Simulation summary

crystal & system & theory & remark & result \\
\hline
porous methylated silica glass (SiCOH) containing two CH3 groups per three Si (modeled by Si$_{27}$C$_{18}$O$_{45}$H$_{54}$) & reaction Si-CH3 + H2 → Si-H + CH4 of one molecule with one Si-CH3 bond, before exposure to the molecule, at one typical 1.84 Å bond joining the target Si (neighbors: 3 O, 1 C) to the leaving C (neighbors: 3 H, 1 Si, angles to this bond 111°, 111° and 111°) & r2SCAN+rVV10 & the glass is a bond-switching model & q$_{Bader}$(attacked Si) 3.15 e; Bader charge on the leaving C atom -0.76 e \\
hydrogenated a-SiCN containing 39 atom % H (Si$_{36}$N$_{22}$C$_{28}$H$_{54}$ supercell) & reaction Si-H + H2O → Si-OH + H2 of one molecule with one Si-H bond, at one 1.49 Å bond picked for a low transition state, with the attacked Si bonded to 1 H, 2 N and 1 C, and the leaving H to 1 Si, at the transition state & r2SCAN+rVV10 & the glass is a bond-switching model; other bonds change too & q$_{Bader}$(attacked Si) 2.82 e; Bader charge on the leaving H atom -0.02 e; net Bader charge on the reacting molecule's O -1.40 e; Bader charge of the transferred hydrogen 0.02 e \\